First-principles data

Q: What does HSE12s give for Tl3Pd2 (P-3m1, #164)?
A: The N(E) within ~0.2 eV of EF is 0.257 states/eV per atom.